Calculated properties

formula & space group & system & theory & remark & result \\
\hline
gaseous AsH(NEt2)2⁻ & - & doublet, anion of: bis(diethylamino)arsine & ωB97X-D3(BJ) & the ion is at best metastable & zero-point energy correction 7.710 eV \\
low quartz (SiO$_2$) & - & complex of the Si vacancy and an As dopant on a Si site, most favourable atomic arrangement for each defect charge & HSE & depends on the cell's size; the supercell may bias an open shell's anisotropy; not checked against measurements & lowest eigenvalue of the elastic dipole tensor in charge state +1, with the Fermi level at the VBM (positive for lattice expansion) -29.5 eV; middle of the three eigenvalues of the elastic dipole P, charge state q = +1, Fermi level pinned at the VBM, P > 0 for expansion -1.7 eV; P$_1$ in the +1 charge state for E$_F$ = E$_v$ (elastic dipole principal values ordered P$_1$ ≥ P$_2$ ≥ P$_3$, positive for dilatation of the crystal) 9.0 eV \\
ordered Mg$_{0.5}$Zn$_{0.5}$O & Pmc2$_1$, No. 26 & F interstitial defect, ordered structure, atoms exchanged with the bulk elements & r²SCAN with HSE06 band edges & a lower state may be missing; not checked against measurements & energy of defect formation with the Fermi level at the gap centre -0.88 eV; most stable charge state with the Fermi level at midgap -1 e \\
the second transition state in the aqueous cleavage of the Si-O bond of Si(CH3)(OH)2-OSi(OH)3 (a cluster model of a low-k organosilicate) by HF2⁻ with NH4⁺ & - & 3 further explicit waters, etchant at 1 mol/L, its parts already together, associative path; at this point: H transfer & B3LYP-D4/C-PCM & - & Si(central)–O(leaving) bond length 1.742 Å; imaginary-mode frequency ν$_i$ (magnitude) 460 cm-1 \\